Computed values

compound & theory & result \\
\hline
Pnma AlO2H(100) on I-42d CuInSe2(101) & r²SCAN+rVV10 with HSE06 band edges & VBO (AlO$_2$H relative to CuInSe$_2$) -2.77 eV; CBO (AlO$_2$H relative to CuInSe$_2$) 4.34 eV \\
F-43m AlP(110) on P-3m1 MgBr2(0001) & r²SCAN+rVV10 with HSE06 band edges & VBO (AlP relative to MgBr$_2$) 1.70 eV; CBO (AlP relative to MgBr$_2$) -1.49 eV \\